Calculated properties

tetragonal FeIr3 (I4/mmm), (110)-oriented surface / DFT (r2SCAN) / work function: 4.69 eV
Ca2RuTcO6 (P21/c), (21-1) surface / DFT (r2SCAN) / work function: 4.44 eV